Simulation summary

Compound; Symmetry; Theory; Result
intermetallic Pd3In; #166; optPBE-vdW; "density of states N(E) averaged over approximately EF ± 0.4 eV 0.818 states/eV per atom; highest Γ-point phonon frequency of the simulation cell 186.2 cm⁻¹"
Pb4S3Se3Te2; P3m1; WC; density of states N(E) averaged over approximately EF ± 0.4 eV 0.531 states/eV per atom
intermetallic Ta3Nb2Mo; #65; DFT (r2SCAN); "density of states N(E) averaged over approximately EF ± 0.4 eV 1.123 states/eV per atom; highest Γ-point phonon frequency of the simulation cell 214.2 cm⁻¹; ΔE_mix vs. Cmmm Nb5Mo and Cmmm Ta5Mo -15.74 meV per atom"
intermetallic Au2NiAg3In2; #21; vdW-DF-cx; "density of states N(E) averaged over approximately EF ± 0.4 eV 0.406 states/eV per atom; ΔE_mix vs. I-4m2 AuAg2In and I-4m2 AuNi2In 37.22 meV per atom"